Computed values

We ran DFT-PBEsol on a neutral vacancy on the N sublattice (site 4 of 6) in W₂MoAl₃N₆ (No. 156) (supercell of 48 atoms) (remark: doubtful) and found that its net spin moment of the cell is 0.000 μB.